Calculated properties

C22H14N4O4 (P-1) | r2SCAN+rVV10 shifted to the HSE06 gap | 589 nm refractive index along an indicatrix axis inclined at 42° to a 1.56 | principal index of refraction at λ = 589 nm with vibration direction 27° from c 2.42 | principal refractive index at 589 nm (37° from b) 3.70
CsBr4 (P2_1/c, no. 14) | r2SCAN+rVV10 shifted to the HSE06 gap | principal index of refraction at λ = 589 nm with vibration direction 42° from c 1.69 | 589 nm refractive index along an indicatrix axis inclined at 18° to a 2.67 | real part of the refractive index for E ∥ b at 589 nm 2.68
BiAuIn4Se8 (R3m) | r2SCAN+rVV10 shifted to the HSE06 gap | no(589 nm) 3.59 | refractive index at 589 nm for light polarized along c 3.65
CuNbO3 (P2_1/c, no. 14) | r2SCAN shifted to the HSE06 gap | n(589 nm) nearly ⊥ ab 3.11 | 589 nm refractive index along an indicatrix axis inclined at 10° to a 3.37 | real part of the refractive index for E ∥ b at 589 nm 3.40
C6H2Cl3I (P2_1/c, no. 14) | r2SCAN+rVV10 shifted to the HSE06 gap | 589 nm refractive index along an indicatrix axis inclined at 25° to a 1.64 | real part of the refractive index for E ∥ b at 589 nm 2.02 | principal index of refraction at λ = 589 nm with vibration direction 36° from c 2.18
Na2Nb4O7(SeO3)4 (P-1, no. 2) | r2SCAN shifted to the HSE06 gap | principal refractive index at 589 nm (25° from b) 2.00 | 589 nm refractive index along an indicatrix axis inclined at 38° to a 2.07 | principal index of refraction at λ = 589 nm with vibration direction 37° from c 2.08
manganese selenite (P2_1/c, no. 14) | r2SCAN+U shifted to the HSE06 gap | real part of the refractive index for E ∥ b at 589 nm 1.83 | 589 nm refractive index along an indicatrix axis inclined at 42° to a 1.87 | principal index of refraction at λ = 589 nm with vibration direction 33° from c 1.90
Tl2SeOF4 (Cmcm, no. 63) | r2SCAN+rVV10 shifted to the HSE06 gap | refractive index at 589 nm for light polarized along a 1.99 | real part of the refractive index for E ∥ b at 589 nm 1.89 | refractive index at 589 nm for light polarized along c 2.01